First-principles data

1. TiTa3Nb (510) (C2/m), top layer TiTa3Nb, then TiTa3Nb: r²SCAN outer atoms move out from slab middle (Ti) 0.01 Å, outer atoms move out from slab middle (Ta) -0.14 Å, outer atoms move out from slab middle (Nb) -0.08 Å
2. CdSiN2 (101) (I-42d), top layer a half-occupied layer of N, then Cd: r²SCAN outer atoms move out from slab middle (N) 0.06 Å
3. Ca3Ni7B2 (10-11) (R-3m), top layer a half-occupied layer of Ca, then Ni, Ca and B: r²SCAN outer atoms move out from slab middle (Ca) -0.04 Å
4. GdCuO2 (P63/mmc), (10-12) surface, ending in half a plane of O over half a plane of O and CuO: r²SCAN outer atoms move out from slab middle (O) -0.31 Å